Crystal	Symmetry	System	Theory	Remark	E_form [eV]
VCuAg2Te4	P-42m	neutral Cu_Ag center, 32-atom supercell, elemental reference states	r2SCAN-L	doubtful: it includes the strain energy of another functional's geometry	-0.2
Ta3Mo2Cr3N4	P4mm	neutral Mo vacancy (site 1 of 2), 48-atom cell, from the pure elements	r2SCAN+rVV10	-	3.7